| compound | space group | method | result |
|---|---|---|---|
| Nb₁₄VGa | P4/mmm | r2SCAN | elastic stiffness C11 233 GPa; elastic stiffness C12 136 GPa; elastic stiffness C13 128 GPa; elastic stiffness C33 241 GPa; elastic stiffness C44 20.3 GPa; elastic stiffness C66 29.6 GPa |
| CsPbInBr₆ | P312 | r2SCAN+rVV10 | electron band mass 1.10 mₑ |